Computed values

| Compound | Case | Theory | Remark | Magnitude of the vacuum potential step across the slab [eV] |
|---|---|---|---|---|
| a free-standing (100) film of 6 cation layers cut from antipolar orthorhombic (Pbca) ZrO2 | indexed on a 10.1 × 5.3 × 5.1 Å cell, with 1 H2O taken up on each face per 27 Å² cell | r²SCAN on r²SCAN+rVV10 geometries | not checked against measurements; sensitive to the arrangement of H | 0.00 |